First-principles data

Compound  Space group  Functional  Result  measured
GaRbS2  C2/c  r2SCAN+rVV10  density ρ 3.28 g/cm³; E_hull (compound itself excluded from the hull) 54 meV per atom; E_coh per atom 3.71 eV/atom  -
FeGe2Pt  C2/m  r2SCAN meta-GGA  density ρ 10.69 g/cm³; E_coh per atom 4.70 eV/atom; DOS at EF 0.466 per eV per atom  -
CaNi3Si2  P6/mmm  r2SCAN meta-GGA  density ρ 5.46 g/cm³; E_coh per atom 4.82 eV/atom; DOS at EF 0.66 per eV per atom  -
Na2O6TcW  P2_1/c  r2SCAN+U  density ρ 6.28 g/cm³; E_hull (compound itself excluded from the hull) 13 meV per atom  -
LiSrAs  Pnma  r2SCAN+rVV10  density ρ 4.10 g/cm³; E_hull (compound itself excluded from the hull) -68 meV per atom; E_coh per atom 3.43 eV/atom  -
Li2ZnH4  Fd-3m  DFT (PBE)  density ρ 2.27 g/cm³; E_hull (compound itself excluded from the hull) 35 meV per atom; E_coh per atom 2.12 eV/atom  -
C4VW3  R3m  r2SCAN meta-GGA  density ρ 13.37 g/cm³; E_hull (compound itself excluded from the hull) 52 meV per atom; E_coh per atom 7.61 eV/atom; DOS at EF 0.23 per eV per atom  -
TaVI6  P-31m  r2SCAN+rVV10  density ρ 5.78 g/cm³; E_hull (compound itself excluded from the hull) 16 meV per atom; E_coh per atom 3.39 eV/atom  -
Br2Mn  P-31m  r2SCAN+U+rVV10  density ρ 4.60 g/cm³; E_hull (compound itself excluded from the hull) 49 meV per atom  Br2Mn (P-3m1): density = 4.385 g/cm³ (298 K, specific gravity 25/4 C)
AcGe3Pd  I4mm  r2SCAN meta-GGA  density ρ 8.65 g/cm³; E_coh per atom 4.55 eV/atom; DOS at EF 0.224 per eV per atom  -
2H-Ge  -  r2SCAN+rVV10  density ρ 5.34 g/cm³; E_hull (compound itself excluded from the hull) 18 meV per atom; E_coh per atom 4.04 eV/atom  Ge (Fd-3m): cohesive energy = 376.6 kJ/mol (enthalpy of atomization); Ge (diamond cubic, Fd-3m): density = 5.323 g/cm³ (293 K)
MnNa2O4Ru  C2/m  r2SCAN+U  density ρ 4.99 g/cm³; E_hull (compound itself excluded from the hull) 28 meV per atom  -